First-principles data

tetragonal Gd1 Pd1 Sn2 (P4/nmm, #129) | PBEsol+DMFT | maximum long-time d-shell magnetic moment in the paramagnetic phase 0.020 μB | largest instantaneous d-shell magnetic moment 0.719 μB | mass enhancement factor 1.006
hexagonal NbS (niobium monosulfide) (P-6m2, #187), uniaxial ε_[1-100] = +1.5%, ε⊥ = 0 | PBEsol+DMFT | maximum long-time d-shell magnetic moment in the paramagnetic phase 0.135 μB | largest instantaneous d-shell magnetic moment 1.721 μB | mass enhancement factor 1.124
orthorhombic Nb2 S8 V1 W1 (Pmm2, #25) | PBEsol+DMFT | maximum long-time d-shell magnetic moment in the paramagnetic phase 0.740 μB | largest instantaneous d-shell magnetic moment 1.899 μB | mass enhancement factor 1.441
tetragonal Fe1 Hf2 In1 (P4/mmm, #123) | PBEsol+DMFT | maximum long-time d-shell magnetic moment in the paramagnetic phase 0.686 μB | largest instantaneous d-shell magnetic moment 1.791 μB | mass enhancement factor 1.688
α-titanium | PBEsol+DMFT | maximum long-time d-shell magnetic moment in the paramagnetic phase 0.141 μB | largest instantaneous d-shell magnetic moment 1.679 μB | mass enhancement factor 1.216
tetragonal Ge2 Mn2 Tm1 (I4/mmm, #139), biaxially strained by -1.5% in the (110) plane | PBEsol+DMFT | maximum long-time d-shell magnetic moment in the paramagnetic phase 2.083 μB | largest instantaneous d-shell magnetic moment 2.703 μB
cubic Li7 Rh1 (Fm-3m, #225), [001], [110] shear strain component = +2.25% | PBEsol+DMFT | maximum long-time d-shell magnetic moment in the paramagnetic phase 0.036 μB | largest instantaneous d-shell magnetic moment 0.988 μB | mass enhancement factor 1.043
monoclinic Ge1 Mn1 Se4 (C2/m, #12) | PBEsol+DMFT | maximum long-time d-shell magnetic moment in the paramagnetic phase 3.358 μB | largest instantaneous d-shell magnetic moment 3.582 μB
trigonal MnSb2O6 (manganese antimonate) (P-31m, #162) | PBEsol+DMFT | maximum long-time d-shell magnetic moment in the paramagnetic phase 4.875 μB | largest instantaneous d-shell magnetic moment 4.888 μB
tetragonal Co1 Fe1 Mn2 O4 (I-4, #82) | PBEsol+DMFT (remark: not the ground state) | maximum long-time d-shell magnetic moment in the paramagnetic phase 4.765 μB | largest instantaneous d-shell magnetic moment 4.789 μB
orthorhombic Ga1 Ti5 (Cmmm, #65), lattice parameters set to Ti5Sn values | PBEsol+DMFT | maximum long-time d-shell magnetic moment in the paramagnetic phase 0.348 μB | largest instantaneous d-shell magnetic moment 1.689 μB | mass enhancement factor 1.282
tetragonal Ga1 Ni3 (I4/mmm, #139) | PBEsol+DMFT | maximum long-time d-shell magnetic moment in the paramagnetic phase 0.214 μB | largest instantaneous d-shell magnetic moment 1.020 μB | mass enhancement factor 1.690
CrNb2CN2 (I4/mmm) | PBEsol+DMFT | maximum long-time d-shell magnetic moment in the paramagnetic phase 1.409 μB | largest instantaneous d-shell magnetic moment 2.244 μB
tetragonal Ni2 S1 Se1 (P4_2/mcm, #132) | PBEsol+DMFT | maximum long-time d-shell magnetic moment in the paramagnetic phase 0.218 μB | largest instantaneous d-shell magnetic moment 1.012 μB | mass enhancement factor 1.686
BaPd2Sb2 (I4/mmm), +3.6% uniaxial strain along [100] | PBEsol+DMFT | maximum long-time d-shell magnetic moment in the paramagnetic phase 0.019 μB | largest instantaneous d-shell magnetic moment 0.649 μB | mass enhancement factor 1.015
tetragonal Ga2 Hf1 Pd9 (P4/mmm, #123), lattice parameters set to HfPd9Sn2 values | PBEsol+DMFT | maximum long-time d-shell magnetic moment in the paramagnetic phase 0.031 μB | largest instantaneous d-shell magnetic moment 0.689 μB | mass enhancement factor 1.019
tetragonal Cu4 Mg1 Mn1 Zn2 (P4/mmm, #123), biaxially strained by +1.5% in the (100) plane | PBEsol+DMFT | maximum long-time d-shell magnetic moment in the paramagnetic phase 3.362 μB | largest instantaneous d-shell magnetic moment 3.511 μB
monoclinic Co4 Ni2 Pd3 (C2/m, #12) | PBEsol+DMFT | maximum long-time d-shell magnetic moment in the paramagnetic phase 1.481 μB | largest instantaneous d-shell magnetic moment 1.840 μB | mass enhancement factor 3.542
FeAu2Ag6 (C2/m) | PBEsol+DMFT | maximum long-time d-shell magnetic moment in the paramagnetic phase 2.766 μB | largest instantaneous d-shell magnetic moment 2.855 μB
CoSn2 (I4/mcm) | PBEsol+DMFT | maximum long-time d-shell magnetic moment in the paramagnetic phase 0.174 μB | largest instantaneous d-shell magnetic moment 1.394 μB | mass enhancement factor 1.363
tetragonal Fe1 Mn2 Pd2 Pt1 (P4mm, #99) | PBEsol+DMFT (remark: not the ground state) | maximum long-time d-shell magnetic moment in the paramagnetic phase 4.022 μB | largest instantaneous d-shell magnetic moment 4.105 μB
monoclinic Nb1 Ta1 Te8 V1 W1 (Cm, #8), biaxially strained by +4.5% in the (100) plane | PBEsol+DMFT | maximum long-time d-shell magnetic moment in the paramagnetic phase 1.350 μB | largest instantaneous d-shell magnetic moment 2.247 μB | mass enhancement factor 1.768
orthorhombic Au5 Cr3 (Cmmm, #65), biaxially strained by -1.5% in the (001) plane | PBEsol+DMFT (remark: not the ground state) | maximum long-time d-shell magnetic moment in the paramagnetic phase 4.407 μB | largest instantaneous d-shell magnetic moment 4.481 μB
Pd8TeSe (C2), -1% biaxial strain in the (001) plane | PBEsol+DMFT | maximum long-time d-shell magnetic moment in the paramagnetic phase 0.040 μB | largest instantaneous d-shell magnetic moment 0.707 μB | mass enhancement factor 1.080
FePd3 (P4/mmm) | PBEsol+DMFT | maximum long-time d-shell magnetic moment in the paramagnetic phase 2.970 μB | largest instantaneous d-shell magnetic moment 3.081 μB
FeRu4In5 (P4/mmm) | PBEsol+DMFT | maximum long-time d-shell magnetic moment in the paramagnetic phase 2.102 μB | largest instantaneous d-shell magnetic moment 2.458 μB
tetragonal Co2 Fe1 Ni9 (P4/mmm, #123), 4 GPa | PBEsol+DMFT | maximum long-time d-shell magnetic moment in the paramagnetic phase 2.449 μB | largest instantaneous d-shell magnetic moment 2.696 μB
V4N (Pm-3m) | PBEsol+DMFT | maximum long-time d-shell magnetic moment in the paramagnetic phase 0.436 μB | largest instantaneous d-shell magnetic moment 2.010 μB | mass enhancement factor 1.393
cubic Co7 Zr1 (Fm-3m, #225) | PBEsol+DMFT | maximum long-time d-shell magnetic moment in the paramagnetic phase 0.753 μB | largest instantaneous d-shell magnetic moment 1.666 μB | mass enhancement factor 2.100
trigonal Fe2 Sn1 (P-3m1, #164) | PBEsol+DMFT | maximum long-time d-shell magnetic moment in the paramagnetic phase 2.086 μB | largest instantaneous d-shell magnetic moment 2.441 μB
TbNi4Au (F-43m) | PBEsol+DMFT | maximum long-time d-shell magnetic moment in the paramagnetic phase 0.193 μB | largest instantaneous d-shell magnetic moment 1.015 μB | mass enhancement factor 1.791
monoclinic Ag4 Fe2 S1 Se7 Sn2 (Pm, #6) | PBEsol+DMFT | maximum long-time d-shell magnetic moment in the paramagnetic phase 3.320 μB | largest instantaneous d-shell magnetic moment 3.394 μB